hydroxylated α-cristobalite SiO2(101) (single silanols, 4.9 OH/nm²), reaction O-H* + AlH3(NEtMe2) → O-AlH2(NEtMe2)* + H2 (first ligand exchange), 1.63 nm² cell / r2SCAN+rVV10 (remark: not checked against measurements) / reactant Ead (negative for exothermic adsorption) -0.89 eV / ΔE_rxn (separated reactants → separated products) -2.20 eV / reaction energy from isolated reactants to adsorbed products (before desorption) -2.29 eV / desorption energy of the gas-phase product 0.08 eV
Ge(110) surface with each topmost Ge atom bonded to one H atom, etch step (*Ge)(*GeH)GeF2 + H2O(g) → (*GeH)GeF2(OH) + *GeH (H2O breaking the Ge-Ge back bond; once the site has reacted with 1 HF), 1.36 nm² cell / RPBE//r2SCAN+rVV10 (remark: not checked against measurements) / initial-state adsorption energy Ead (negative for binding) 0.06 eV / ΔE_rxn from isolated reactants to product -0.21 eV
dimer-reconstructed Si(100)-(2×1) surface with each dimer atom capped by one Cl, etch step (*Si)2(*SiCl)SiCl + Br(g) → Si-Br-Si, with the radical bridging the two atoms whose bond has parted (Br• breaking the Si-Si dimer bond), 1.18 nm² cell / r2SCAN+rVV10 (remark: not checked against measurements; without the halogen atom's spin-orbit coupling) / binding energy of the reactant on the surface before reaction (negative if bound) -0.25 eV